{"formula": "HO–Si–NH–Si(O)(O)–OH dimers at +2% strain", "xc": "DFT (PBE)", "destabilisation due to strain and steric congestion [eV per dimer]": -0.26, "ionization energy [eV]": 4.25}
{"formula": "BaIr₂Ga₂", "sg": "P4/nmm", "xc": "DFT (PBE)", "formation energy [eV atom⁻¹]": -0.45}
{"formula": "CsTa2CP2", "sg": "P4/mmm", "xc": "DFT (PBE)", "magnetic moment [μB per atom]": 0.00}
{"formula": "HfTi₂", "sg": "P6/mmm", "case": "(112̄1) surface", "xc": "r2SCAN meta-GGA", "specific surface energy [J/m^2]": 2.17}
{"formula": "BaTeO3", "sg": "P21/m", "xc": "r2SCAN+rVV10", "ρ [g/cm^3]": 5.67, "decomposition energy ΔE_d (compound minus competing phases) [meV atom⁻¹]": -23, "E_coh [eV atom⁻¹]": 4.81}
{"formula": "BaPbGaF7", "sg": "C2/m", "xc": "r2SCAN meta-GGA", "magnetic moment [μB per atom]": 0.00}
{"formula": "Na₅(N₃)Cl₄", "sg": "R3̄m", "xc": "r2SCAN meta-GGA", "volume per atom [A^3/atom]": 19.8}
{"formula": "CsK₃S₄", "sg": "P3̄m1", "xc": "HSE06 hybrid DFT", "calculated band gap [eV]": 2.57}
{"formula": "ScBe3AlC3", "sg": "P21/m", "case": "(001) surface", "xc": "r2SCAN meta-GGA", "specific surface energy [J/m^2]": 1.62}
{"formula": "ZnBeSe₂", "sg": "Pna2₁", "case": "Li on the Be site (LiBe)", "xc": "a hydrogen-like model (on r2SCAN+rVV10's band mass)", "dopant acceptor level above the valence band maximum [eV]": 0.10, "ionisation energy of the defect's deepest level with respect to the closer band edge [eV]": 0.10}
{"formula": "ThSiO4", "sg": "I41/amd", "xc": "r2SCAN+rVV10", "ρ [g/cm^3]": 6.70, "decomposition energy ΔE_d (compound minus competing phases) [meV atom⁻¹]": -17, "E_coh [eV atom⁻¹]": 7.43, "expt.": "density 6.7 g/cm³ (thorite)"}
{"formula": "Li3InO3", "sg": "P-31m", "xc": "r2SCAN meta-GGA", "magnetic moment [μB per atom]": 0.00}